Calculated properties

| Crystal | System | Functional | Remark | Energy barrier for the surface reaction from the adsorbed initial state [eV] | TS energy vs. gas-phase reactant [eV] |
|---|---|---|---|---|---|
| reaction Ru(CH2CHCHCH2)(PhEt)* → Ru(CH2CHCHCH)(PhEt)* + H* on Ru(10-11) | PhEt: ethylbenzene | RPBE//rev-vdW-DF2 | the barrier may be far too high, as the path may not begin at the reactant's lowest pose | 0.83 | -1.13 |
| reaction MoCp(CO)2(NO)* → MoCp(CO)(NO)* + CO* on Mo(110) | - | optB88-vdW//rev-vdW-DF2 | the same calculation in rev-vdW-DF2 missed its lab check; it probably has a faster way to split | 0.53 | -5.42 |